BiTeO4 in Cc, holes by HSE06 with spin–orbit coupling => Seebeck coefficient at room temperature and a carrier concentration of 1e+18 cm⁻³ 659 uV/K, Seebeck coefficient at room temperature and a carrier concentration of 1e+19 cm⁻³ 461 uV/K, Seebeck coefficient at room temperature and a carrier concentration of 1e+20 cm⁻³ 265 uV/K, Seebeck coefficient at room temperature and a carrier concentration of 1e+21 cm⁻³ 89 uV/K
YbCoGa5 in P4/mmm by r²SCAN => percent change in lattice parameter a per 1% change in volume 0.34, Δc/c (%) per 1% ΔV/V 0.33
AgIn5Se8 in P-42m by r2SCAN with spin–orbit coupling (remark: The undoped crystal's own electrons and holes change the coefficient by 10 μV/K or more up to 10¹⁸ per cm³ at 600 K and up to 10¹⁹ at 900 K, and the second set's often at heavier doping and lower temperature too. Those values, of which some even have their sign reversed, hang on the gap, and on giving electrons and holes the same relaxation time. r2SCAN usually makes a gap too narrow. HSE06 gives these bands a gap of 1.19 eV) => σa/τ (undoped, 600 K) 0.016 ×10¹⁸ per Ω m s, σa/τ (undoped, 900 K) 0.22 ×10¹⁸ per Ω m s, σc/τ (undoped, 600 K) 0.012 ×10¹⁸ per Ω m s, σc/τ (undoped, 900 K) 0.17 ×10¹⁸ per Ω m s
HfTiSe4 in P2/m by r2SCAN with spin–orbit coupling (remark: The undoped crystal's own electrons and holes change the coefficient by 10 μV/K or more up to 10¹⁹ per cm³ at 300 K, up to 10²⁰ at 600 K and up to 10²⁰ at 900 K, and the second set's often at heavier doping and lower temperature too. Those values hang on the overlap, and on giving electrons and holes the same relaxation time. r2SCAN can close a real gap. HSE06 gives these bands a gap of 0.27 eV) => undoped conductivity σ divided by scattering time τ at room temperature 4.7 ×10¹⁸ per Ω m s, undoped conductivity σ divided by scattering time τ at 600 K 9.9 ×10¹⁸ per Ω m s, undoped conductivity σ divided by scattering time τ at 900 K 17 ×10¹⁸ per Ω m s